PBEsol predicts that ordered W$_{0.5}$Mo$_{0.5}$N [Amm2, No. 38] has a volume of 10.0 Å³/atom. SCAN+rVV10 gives CdSeTe$_2$Zn$_2$ [P2, No. 3] (+1.2% uniaxial strain along [010]) a volume of 25.3 Å³/atom. PBEsol predicts that TiZrV2Si2 [I4mm] has a volume of 15.1 Å³/atom. r2SCAN+SOC predicts that delafossite CuO$_2$Y [R-3m, No. 166] (+1% biaxial strain in the (11-20) plane) has a volume of 15.5 Å³/atom. HSE06 predicts that AlNbO$_4$ (aluminum niobate) [Cmmm, No. 65] (-1.5% uniaxial strain along [100]) has a volume of 10.1 Å³/atom. PBEsol predicts that Ge$_3$Pb$_{11}$ [R3m, No. 160] has a volume of 37.0 Å³/atom. HSE06 predicts that Sc2YAl2N5 [R3m] (-1.5% biaxial strain in the (0001) plane) has a volume of 10.4 Å³/atom. PBEsol gives O$_4$SnTi [I-4m2, No. 119] a volume of 12.7 Å³/atom.